Calculations on CdTiO3 (Pnma) (+1.6% uniaxial strain along [001], other dimensions held) with DFT (PBEsol) yield a strong-absorption edge at α = 10 × 10⁴ cm⁻¹ of 2.544 eV, a reflectance R at λ = 589 nm of 27.26 %, an index of refraction n for 589 nm light of 3.185, an optical constant k at λ = 589 nm of 0.001, an index of refraction n for 193 nm light of 1.929 and an optical constant k at λ = 193 nm of 1.284.
With r2SCAN meta-GGA, we obtain for rhombohedral Sr2AgO2Cl (R-3m) a strong-absorption edge at α = 10 × 10⁴ cm⁻¹ of 3.594 eV, a reflectance R at λ = 589 nm of 11.33 %, an index of refraction n for 589 nm light of 2.015, an optical constant k at λ = 589 nm of 0.000, an index of refraction n for 193 nm light of 1.744 and an optical constant k at λ = 193 nm of 0.417.
With HSE06 hybrid DFT, we obtain for CaPb4Se5 (I4/m) a strong-absorption edge at α = 10 × 10⁴ cm⁻¹ of 2.136 eV, a reflectance R at λ = 589 nm of 39.75 %, an index of refraction n for 589 nm light of 4.374, an optical constant k at λ = 589 nm of 0.396, an index of refraction n for 193 nm light of 1.341 and an optical constant k at λ = 193 nm of 1.786.
Calculations on tetragonal Ca2ZrTiO6 (P4/mmm) with TM yield a strong-absorption edge at α = 10 × 10⁴ cm⁻¹ of 3.373 eV, a reflectance R at λ = 589 nm of 17.66 %, an index of refraction n for 589 nm light of 2.450, an optical constant k at λ = 589 nm of 0.000, an index of refraction n for 193 nm light of 2.066 and an optical constant k at λ = 193 nm of 1.679.